{"compound": "CrNb5O4", "space_group": "P4/mmm", "system": "(112) surface, no spin", "method": "r²SCAN", "vacuum work function [eV]": 4.13}